{"compound": "La2Ni3AuGa4", "space_group": "P-4m2", "method": "r2SCAN", "mean Bader charge (La) [e]": 1.55, "mean Bader charge (Ni) [e]": -0.60, "mean Bader charge (Au) [e]": -1.04, "mean Bader charge (Ga) [e]": -0.06}
{"compound": "Rb₂PdI₄", "space_group": "#123", "method": "r2SCAN+rVV10 shifted to the HSE06 gap", "computed onset above band gap [eV]": 1.05, "onset of direct absorption at 10 per μm [eV]": 2.94, "direct absorption at 589 nm [per μm]": 0.00, "efficiency of an ideal solar cell 0.5 μm thick by direct absorption [%]": 4.8}